{"formula": "Zn3Hg2SeS2Te2", "sg": "Cm", "xc": "HSE", "alloy formation enthalpy from the Cm parent compounds Hg2Zn3Se3Te2 and Hg2Zn3S3Te2 [meV atom⁻¹]": 1.601}